| Crystal | System | Theory | Remark | Result |
|---|---|---|---|---|
| bare C54-phase TiSi$_2$(001) | surface Si atom (bonded to 2 Si and 4 Ti, and to W of the adsorbate; 0.1 Å above the adsorbate-free surface's top heavy atom; one of 2 alike) beside reacted WCl6 (split into Cl3W (on Si and Ti) and 3 × Cl (on Ti)), coverage 0.64 per nm² | r²SCAN+rVV10 | the thin slab distorts; the surface is metastable, as it has a lower form; other products may be lower | shortest Si–Si bond 2.56 Å; upper end of the Si–Si bond-length range 2.57 Å; min. Si-Ti bond distance 2.61 Å; maximum bond distance r$_{max}$(Si–Ti) 2.79 Å; surface–adsorbate Si–W bond length 2.45 Å |
| bare Si(100) in the p(2×2) buckled-dimer reconstruction | surface Si atom (bonded to 3 Si, and to Ta of the adsorbate; 0.2 Å below the adsorbate-free surface's top heavy atom) beside intact adsorbed Ta(NtBu)(NEt2)3, coverage 0.42 per nm² | r²SCAN+rVV10 | at best metastable, as a reacted form is lower | shortest Si–Si bond 2.33 Å; upper end of the Si–Si bond-length range 2.37 Å; surface–adsorbate Si–Ta bond length 2.92 Å |